At the r²SCAN+rVV10//rev-vdW-DF2 level, the (101) surface of Ni2Si (Pnma) (outer planes as cut: Ni/Si/Ni/Ni at depths of 0.0/0.3/0.5/0.6 Å, axes: 5.0 × 3.7 × 7.0 Å) (remark: not checked against measurements) shows a surface energy of 2.4 J/m².
At the one-shot HSE06 on r²SCAN+rVV10 orbitals and geometries level, a freestanding (100)-oriented antipolar Pbca ZrO$_{2}$ thin film with a thickness of 6 cation layers (indices based on a 10.1 × 5.3 × 5.1 Å unit cell, F substituted for 1 O per 27 Å² on each face, 2 F per O removed) (remark: not checked against measurements) shows a surface energy (mean of both faces, relative to the crystal and free HF and H2O at 0 K) of 0.3 J/m², an energy relative to the bulk monoclinic (P21/c) phase and free HF and H2O at 0 K of 140.1 meV per cation, an energy of the crystal that it was cut from relative to the bulk monoclinic (P21/c) phase of 54.5 meV per cation, an energy change from the bare film (per O replaced by 2 F, taking up HF and giving off H2O, negative if favorable) of -2.418 eV and a change in ionisation energy from the bare film (from the bulk band edge, mean of both faces) of 1.23 eV.
According to LDA on r²SCAN+rVV10 geometries, a free-standing rutile (P42/mnm) TiO$_{2}$(100) slab with 8 cation layers (no adsorbates) (remark: not checked against measurements) has a surface energy (mean of both faces) of 1.1 J/m² and a magnitude of the difference between its faces' vacuum levels of 0.01 eV.
At the PBEsol on r²SCAN+rVV10 geometries level, a freestanding (110)-oriented Hf$_{0.5}$Zr$_{0.5}$O$_{2}$ thin film 8 cation layers thick, cut from the ferroelectric orthorhombic Pca2_1 phase (polar axis along c, alternating Hf/Zr layers, 3 extra O per 37 Å² on each face, bound as peroxide) (remark: not checked against measurements) shows a surface energy (mean of both faces, relative to the crystal and free O2 at 0 K) of 2.1 J/m², an energy relative to the bulk monoclinic (P21/c) phase and free O2 at 0 K of 647.7 meV per cation, an energy of the crystal that it was cut from relative to the bulk monoclinic (P21/c) phase of 55.8 meV per cation, an energy change from the bare film (per O added as a peroxide, taking up O2, negative if favorable) of 0.360 eV and a magnitude of the difference between its faces' vacuum levels of 0.36 eV.
According to one-shot HSE06 on r²SCAN+rVV10 orbitals and geometries, a freestanding (110)-oriented HfO$_{2}$ thin film 8 cation layers thick, cut from the ferroelectric orthorhombic Pca2_1 phase (polarization axis c, -1.5% applied biaxial strain, adsorbate-free) (remark: not checked against measurements) has a surface energy (mean of both faces, relative to the equally strained crystal) of 1.8 J/m², an energy relative to the bulk monoclinic (P21/c) phase without strain of 582.2 meV per cation and an energy of the equally strained crystal that it was cut from relative to the bulk monoclinic (P21/c) phase without strain of 98.0 meV per cation.
At the one-shot HSE06 on r²SCAN+rVV10 orbitals and geometries level, a free-standing rutile (P42/mnm) GeO$_{2}$(101) slab with 6 cation layers (ε$_{xx}$ = ε$_{yy}$ = -2%, clean slab) (remark: not checked against measurements) shows a surface energy (mean of both faces, relative to the equally strained crystal) of 1.6 J/m², an energy relative to the bulk rutile (P42/mnm) phase without strain of 403.2 meV per cation and an energy of the equally strained crystal that it was cut from relative to the bulk rutile (P42/mnm) phase without strain of 32.4 meV per cation.